First-principles data

## freestanding (101)-oriented rutile GeO₂ (P42/mnm) film 6 cation layers thick, 2×1 supercell of 46 Å², on each face 2 O sites each replaced by 2 F
r2SCAN+rVV10 results
remark: not checked against measurements
mean bond length in cation layer 1 (counted from the surface, mean of both faces): 1.842 Å
mean bond length in cation layer 2 (counted from the surface, mean of both faces): 1.889 Å
mean bond length in cation layer 3 (counted from the surface, mean of both faces): 1.888 Å

## freestanding (211)-oriented antipolar Pbca Hf₀.₅Zr₀.₅O₂ thin film with a thickness of 5 cation layers, 10.0 x 5.2 x 5.1 Å reference cell for hkl, interleaved Hf and Zr planes, top and bottom surfaces each with 3 HF adsorbed per 90 Å² cell
r2SCAN+rVV10 results
remark: not checked against measurements; sensitive to the arrangement of H
mean bond length in cation layer 1 (counted from the face with the higher vacuum level): 2.126 Å
mean bond length in cation layer 2 (counted from the face with the higher vacuum level): 2.140 Å
mean bond length in cation layer 3 (counted from the face with the higher vacuum level): 2.141 Å
mean bond length in cation layer 4 (counted from the face with the higher vacuum level): 2.143 Å
mean bond length in cation layer 5 (counted from the face with the higher vacuum level): 2.136 Å

## freestanding (001)-oriented antipolar Pbca ZrO₂ thin film with a thickness of 6 cation layers, 2 adsorbed HF per face per 53 Å² surface unit cell, indices based on a 10.1 × 5.3 × 5.1 Å unit cell
r2SCAN+rVV10 results
remark: not checked against measurements
mean bond length in cation layer 1 (counted from the surface, mean of both faces): 2.085 Å
mean bond length in cation layer 2 (counted from the surface, mean of both faces): 2.151 Å
mean bond length in cation layer 3 (counted from the surface, mean of both faces): 2.150 Å